Calculated properties

diamond cubic Si [Fd-3m], Bi on Si's site next to C on Si's site, charge 0, spin 1/2, about C3v symmetry, nucleus: Si with 4 Si at 2.35 to 2.36 Å, 3.45 Å from the atom with the most spin, mean of 3 alike
functional: HSE06
remark: the isotropic part lacks core polarization
smallest-magnitude principal value of the ²⁹Si hyperfine tensor: -10.6 MHz
intermediate-magnitude principal value of the ²⁹Si hyperfine tensor: -11.2 MHz
largest-magnitude principal component of A(²⁹Si): -13.4 MHz

4H-SiC [P63mc], F on C's site next to Ge on Si's site, 4H polytype, charge 0, spin 1/2, on the hexagonal site of Si and the quasi-cubic site of C, about C1 symmetry, nucleus: Si with 4 C at 1.86 to 1.89 Å, 3.33 Å from the atom with the most spin
functional: HSE06
remark: the isotropic part lacks core polarization
smallest-magnitude principal value of the ²⁹Si hyperfine tensor: -39.9 MHz
intermediate-magnitude principal value of the ²⁹Si hyperfine tensor: -40.0 MHz
largest-magnitude principal component of A(²⁹Si): -50.7 MHz

β-Si3N4 [P63/m], Hf on Si's site next to Si on N's site, charge -2, spin 1/2, on the N site with 3 Si at a mean 1.74 Å, about C1 symmetry, nucleus: Si with 1 N at 2.21 Å and 2 Si at 2.39 to 2.46 Å, part of the defect and with the most spin
functional: HSE06
remark: the isotropic part lacks core polarization
smallest-magnitude principal value of the ²⁹Si hyperfine tensor: 50.2 MHz
intermediate-magnitude principal value of the ²⁹Si hyperfine tensor: 57.9 MHz
largest-magnitude principal component of A(²⁹Si): -101 MHz